Computed values

crystal  symmetry  case  functional  remark  result
low-density a-InGaZnO4 (ρ = 4.75 g/cm³)  -  O atom (of a hydroxyl; neighbours Zn at 1.96 Å (which has 4 O), Zn at 2.02 Å (4 O), In at 2.52 Å (5 O); H at 0.963 Å; 0.96 Å from the defect) at interstitial H (charge +1; as a hydroxyl; nearest metals Zn at 2.6 Å, Zn at 2.6 Å and In at 3.1 Å)  LAK on r2SCAN geometries  such values missed their lab check; a learned potential made the glass  ¹⁷O quadrupolar coupling constant C_Q -6.67 MHz; EFG asymmetry parameter η 0.52
hydroxylated α-cristobalite SiO2(101) (4.9 single silanols/nm²)  -  reaction O-[C3H9Si]* + MoO2Cl2 → O-MoOCl2(O[C3H9Si])* at a full inhibitor layer of (dimethylamino)trimethylsilane (bound by SiMe3(NMe2) + H* → SiC3H9* + C2H7N; 2.5 per nm²), 1.63 nm² of surface per supercell  rev-vdW-DF2//r2SCAN+rVV10  not checked against measurements  ETS − E(separated reactants) 1.60 eV; surface reaction barrier starting from the adsorbed state 1.90 eV; energy change of reaction from isolated reactants to adsorbed products -0.34 eV
N6Ta5  P6_3/mcm, #193  Cu(Ta) defect, lowest-energy inequivalent site  DFT (r2SCAN)  not checked against measurements; the ideal crystal is unstable in this method  defect formation energy of dissolved Cu, chemical potentials fixed by bulk Cu and bulk Ta 1.63 eV
wurtzite AlN with 8.33% Ca and 4.17% Ta on the cation sublattice  -  cell relaxed to zero stress, single Al42Ca4Ta2N48 SQS, all units switched together via the layered hexagonal phase  r2SCAN+rVV10  not checked against measurements  ferroelectric switching energy barrier 188.1 meV per formula unit; end-point energy difference of the switching path (final minus initial) at fixed dopant arrangement 3.6 meV per formula unit; spontaneous polarisation along c, taken as half the switched charge 125.7 μC cm⁻²
(100)-oriented germanium with a bare surface of tilted dimers in p(2×2) periodicity  -  etch step ClF3(g) → ClF2 (on 1 Ge) + F (on 1 Ge) (ClF3 breaking its Cl-F bond), simulation box with 1.28 nm² in-plane area  rev-vdW-DF2//r2SCAN+rVV10  not checked against measurements  ΔE (separated reactants → product) -5.08 eV
N2H4* + Cl* → NH2NH* + HCl* over Mo(110) at an Cl precoverage of 8.9 per nm²  -  slab area 1.12 × 10⁻¹⁴ cm² per cell  RPBE//rev-vdW-DF2  not checked against measurements; the layer rearranges into a higher form than its reference, and a lower one may exist  ΔEr (each adsorbed species calculated separately) -0.48 eV
model native oxide of Cu: Cu2O(100), bridging OH coverage 5.6 per nm²  -  reaction Ru(tmm)(CO)3 → Ru(tmm)(CO)2* + CO (Ru(tmm)(CO)3 = tricarbonyl(trimethylenemethane)ruthenium) at a full inhibitor layer of acetic acid (bound by AcOH + OH* → C2H3O2* + H2O; 5.6 per nm²), lateral cell area 1.43 nm², under 10 Pa of gas  transition-state theory on r2SCAN+rVV10  not checked against measurements; a surface atom is drawn up, over an unknown barrier; from a constrained structure, not a true saddle; its electronic state is in doubt; with estimated vibrations  log10 of the pre-exponential factor for the reaction from the adsorbed state in s⁻¹ at 250 °C 12.4; log10 of the rate constant from the adsorbed state in s⁻¹ at 250 °C -24.4
intermediate of the gas-phase ligand exchange CoCp2 + AlCl3 → CoCpCl + AlCpCl2  -  doublet, with both the old and the new bonds  ωB97X-D3(BJ)  -  entropy difference ΔS vs. free reactants (298 K, 1 bar) -169.1 J/(mol K); overall charge on the first reactant's atoms by Hirshfeld (stockholder) partitioning 0.21 e; excess of spin-up over spin-down electrons on the first reactant's atoms 0.98
amorphous In-Ga-Zn oxide (In:Ga:Zn = 2:1:2)  -  Zn atom (bonded to 4 O; 3.91 Å from the defect) at an O vacancy (charge 0; the missing O was bonded to 2 In and 2 Zn; nearest metals Zn at 1.8 Å, In at 1.9 Å, Zn at 2.2 Å, In at 2.5 Å and In at 2.9 Å)  LAK on r2SCAN geometries  such values missed their lab check; a learned potential made the glass; it may ionize in a larger cell  ⁶⁷Zn quadrupole coupling C_Q (eQV_zz/h) -25.1 MHz
Zn + Tl system (two neutral atoms in free space)  -  lowest state found, repulsive part of V(R), classical collision of moving Zn with stationary Tl, lab-frame projectile energy  scalar-relativistic r2SCAN  not checked against measurements  Sn at 132 eV 232 eV Å²; Sn at 396 eV 451 eV Å²; Sn at 1320 eV 843 eV Å²; Sn at 3960 eV 1400 eV Å²
the gas-phase reaction SnF(OH)3 → SnF(OH)2 + OH  -  -  ωB97M-V//PBE0-D3(BJ)  not checked against measurements  enthalpy of bond dissociation at 298 K 362.7 kJ/mol; reaction Gibbs free energy at 298 K and 1 bar 319 kJ/mol; reaction Gibbs free energy at 500 K and 1 bar 289 kJ/mol; reaction Gibbs free energy at 700 K and 1 bar 260 kJ/mol
the gas-phase dissociation CuCl(PH3)⁺ → CuCl + PH3⁺  -  -  ωB97M-V//ωB97X-D3(BJ)  not checked against measurements; the double hybrid and the other functionals disagree  dissociation energy at 0 K 2.24 eV